{"formula": "HgPtCs2", "sg": "P-3m1", "xc": "r²SCAN", "average Cs Bader charge [e]": 0.67, "average Pt Bader charge [e]": -1.02, "average Hg Bader charge [e]": -0.33}
{"formula": "Mo3W5", "sg": "P4/mmm", "xc": "r²SCAN", "interband ε2 averaged over 800–2500 nm": 20}